- aqueous conversion of [Hg(C2H3O2)(H2O)3]⁺ (roughly trigonal bipyramidal, singlet, ligand bound by 2 carboxyl O) to [Hg(C2H3O2)(H2O)4]⁺ (square pyramidal, singlet, ligand bound by 1 carboxyl O), balanced by liquid water; ligand, in any protonation state: acetate: LC-ωPBE-D3(BJ)/SMD//B3LYP-D4 with no outer waters (remark: not checked against measurements) standard Gibbs energy change at 25 °C 9.6 kJ mol⁻¹
- the aqueous conversion of [Al(C4H4O6)(H2O)4]⁺ (octahedral, singlet, ligand bound by 1 alcohol O and 1 carboxyl O, protonated at alcohol O and carboxyl O) to [Al(C4H4O6)(H2O)5]⁺ (octahedral, singlet, ligand bound by 1 carboxyl O, protonated at alcohol O ×2), balanced by liquid water; ligand, in any protonation state: L-tartrate: ωB97M-V/SMD//B3LYP-D4 with 12 explicit outer waters and a learned potential's vibrations (remark: not checked against measurements; unsure by about 10 kJ/mol) standard Gibbs energy change at 25 °C 3.0 kJ mol⁻¹
- aqueous conversion of [In(NH3)(OH)(H2O)4]²⁺ (octahedral, singlet) to [In(NH3)(OH)(H2O)3]²⁺ (trigonal bipyramidal, singlet), mass-balanced with liquid-phase water: LC-ωPBE-D3(BJ)/SMD//B3LYP-D4 with no outer waters (remark: not checked against measurements) standard Gibbs energy change at 25 °C 17.8 kJ mol⁻¹
- aqueous conversion of [PbCl3(H2O)]⁻ (seesaw, singlet) to [PbCl3]⁻ (trigonal pyramidal, singlet), mass-balanced with liquid-phase water: ωB97M-V/SMD//B3LYP-D4 with 12 explicit outer waters and a learned potential's vibrations (remark: not checked against measurements; unsure by about 10 kJ/mol) standard Gibbs energy change at 25 °C 0.0 kJ mol⁻¹
- aqueous conversion of [In(HSO4)(H2O)5]²⁺ (octahedral, singlet, ligand bound by 1 sulfuryl O, protonated at sulfuryl O) to [In(HSO4)(H2O)6]²⁺ (capped trigonal prismatic, singlet, ligand bound by 1 sulfuryl O, protonated at sulfuryl O), balanced by liquid water; ligand, in any protonation state: sulfate: r2SCAN-D4/SMD//B3LYP-D4 with no outer waters (remark: not checked against measurements) standard Gibbs energy change at 25 °C 13.2 kJ mol⁻¹
- aqueous conversion of [SiF(OH)3] (tetrahedral, singlet) to [SiF(OH)3(H2O)] (trigonal bipyramidal, singlet), mass-balanced with liquid-phase water: ωB97M-V/SMD//B3LYP-D4 with 12 explicit outer waters and a learned potential's vibrations (remark: not checked against measurements; unsure by about 10 kJ/mol) standard Gibbs energy change at 25 °C 19.0 kJ mol⁻¹
- aqueous conversion of [Sn(SO4)(H2O)3] (distorted seesaw, singlet, ligand bound by 1 sulfuryl O) to [Sn(SO4)(H2O)2] (trigonal pyramidal, singlet, ligand bound by 1 sulfuryl O), balanced by liquid water; ligand, in any protonation state: sulfate: ωB97M-V/SMD//B3LYP-D4 with no outer waters (remark: not checked against measurements) standard Gibbs energy change at 25 °C 1.3 kJ mol⁻¹
- aqueous conversion of [Cu(HS)(H2O)4]⁺ (square pyramidal, doublet) to [Cu(HS)(H2O)3]⁺ (square planar, doublet), balanced by liquid water; ligand, in any protonation state: sulfide: PBE0-D3(BJ)/SMD//B3LYP-D4 with no outer waters (remark: not checked against measurements) standard Gibbs energy change at 25 °C 6.8 kJ mol⁻¹
- aqueous conversion of [Ti(HPO4)(OH)3(H2O)2]⁻ (distorted octahedral, singlet, ligand bound by 1 phosphoryl O, protonated at phosphoryl O) to [Ti(HPO4)(OH)3(H2O)]⁻ (octahedral, singlet, ligand bound by 2 phosphoryl O, protonated at phosphoryl O), balanced by liquid water; ligand, in any protonation state: phosphate: r2SCAN-D4/SMD//B3LYP-D4 with no outer waters (remark: not checked against measurements) standard Gibbs energy change at 25 °C -3.7 kJ mol⁻¹
- aqueous conversion of [Hf(C6H5O7)(OH)3]²⁻ (distorted octahedral, singlet, ligand bound by 1 alcohol OH and 2 carboxyl O, protonated at coordinated alcohol O) to [Hf(C6H5O7)(OH)3]²⁻ (octahedral, singlet, ligand bound by 1 alcohol O and 2 carboxyl O, protonated at carboxyl O), ligand, in any protonation state: citrate: ωB97M-V/SMD//B3LYP-D4 with no outer waters (remark: not checked against measurements) standard Gibbs energy change at 25 °C -1.3 kJ mol⁻¹
- aqueous conversion of [Cu(C3H4N2)2(H2O)4]²⁺ (octahedral, doublet, ligand bound by 2 ring N, protonated at ring N ×2) to [Cu(C3H4N2)2(H2O)3]²⁺ (square pyramidal, doublet, ligand bound by 2 ring N, protonated at ring N ×2), balanced by liquid water; ligand, in any protonation state: pyrazole: LC-ωPBE-D3(BJ)/SMD//B3LYP-D4 with no outer waters (remark: not checked against measurements) standard Gibbs energy change at 25 °C -3.5 kJ mol⁻¹
- aqueous conversion of [La(C5H7O2)(H2O)7]²⁺ (tricapped trigonal prismatic, singlet, ligand bound by 2 carbonyl O) to [La(C5H7O2)(H2O)5]²⁺ (capped octahedral, singlet, ligand bound by 2 carbonyl O), balanced by liquid water; ligand, in any protonation state: acetylacetonate: r2SCAN-D4/SMD//B3LYP-D4 with no outer waters (remark: not checked against measurements) standard Gibbs energy change at 25 °C 13.4 kJ mol⁻¹
- aqueous conversion of [CeCl2(H2O)6]²⁺ (square antiprismatic, singlet) to [CeCl2(H2O)7]²⁺ (tricapped trigonal prismatic, singlet), mass-balanced with liquid-phase water: PBE0-D3(BJ)/SMD//B3LYP-D4 with no outer waters (remark: not checked against measurements) standard Gibbs energy change at 25 °C 14.1 kJ mol⁻¹
- aqueous conversion of [Cu(CH5N)(H2O)3]⁺ (roughly seesaw, singlet, ligand bound by 1 amine N) to [Cu(CH5N)(H2O)]⁺ (linear, singlet, ligand bound by 1 amine N), balanced by liquid water; ligand, in any protonation state: methylamine: PBE0-D3(BJ)/SMD//B3LYP-D4 with no outer waters (remark: not checked against measurements) standard Gibbs energy change at 25 °C -15.2 kJ mol⁻¹
- aqueous conversion of [Cd(C2H3O2)(H2O)6]⁺ (pentagonal bipyramidal, singlet, ligand bound by 1 carboxyl O) to [Cd(C2H3O2)(H2O)4]⁺ (octahedral, singlet, ligand bound by 2 carboxyl O), balanced by liquid water; ligand, in any protonation state: acetate: LC-ωPBE-D3(BJ)/SMD//B3LYP-D4 with no outer waters (remark: not checked against measurements) standard Gibbs energy change at 25 °C -27.4 kJ mol⁻¹
- aqueous conversion of [MoO2(C6H5O2)(OH)(H2O)] (distorted octahedral, singlet, ligand bound by 1 phenolic O and 1 phenolic OH, protonated at coordinated phenolic O) to [MoO2(C6H5O2)(OH)(H2O)2] (octahedral, singlet, ligand bound by 1 phenolic O, protonated at phenolic O), balanced by liquid water; ligand, in any protonation state: catecholate: r2SCAN-D4/SMD//B3LYP-D4 with no outer waters (remark: not checked against measurements) standard Gibbs energy change at 25 °C 15.7 kJ mol⁻¹